{"compound": "ZrTiSeS3O2", "system": "ultrathin sheet, under an in-plane biaxial strain of +1%", "method": "PET-OMat-S (machine-learned potential)", "energy relative to the unstrained cell [meV/atom]": 1.441, "mean in-plane stress, positive in tension [N/m]": 1.059}
{"compound": "orthorhombic tridymite (SiO2)", "space_group": "C2221", "system": "+3% uniaxial strain along [010]", "method": "Vashishta (force field)", "energy relative to the unstrained cell [meV/atom]": 2.086, "uniaxial stress, positive in tension [GPa]": 1.580}
{"compound": "Cr2WMoN4", "space_group": "P3m1", "system": "+2.4% biaxial strain in the (0001) plane", "method": "PET-OMAD-S (machine-learned potential)", "energy relative to the unstrained cell [meV/atom]": 19.70, "mean in-plane stress, positive in tension [GPa]": 14.21}
{"compound": "β-Si3N4", "system": "ε_biax = -1.6% in the (0001) plane", "method": "DFT-PBEsol", "energy relative to the unstrained cell [meV/atom]": 9.294, "mean in-plane stress, positive in tension [GPa]": -9.011}